DFT results

TiHf2TaSe8 [C2/m] was studied in vdW-DF-cx, where its DOS within ~0.4 eV of EF equals 0.371 states/eV per atom.

Within optB86b-vdW, a neutral missing Si atom (v_Si) in Ge2Si [I41/amd] (supercell of 30 atoms, under germanium-rich conditions) (remark: doubtful: it includes the strain energy of another functional's geometry) is found to have an energy of formation of 2.51 eV.

Sc2TeSe [R-3m] was studied in DFT-r2SCAN, where its DOS within ~0.2 eV of EF equals 0.560 states/eV per atom and its mean Fermi speed equals 3.291 10⁵ m/s.

Within DFT-PBEsol, the (11-20) surface of NiAgCu2 [R-3m] (7.9 Å film) is found to have a calculated band-gap energy of 0.00 eV.